At the MACE-MPA-0 (machine-learned potential) level, the (110) face of O1 S1 Zn2 (P4/mmm, no. 123) (9.5 Å thick) shows a surface energy γ of -0.2 J m-2.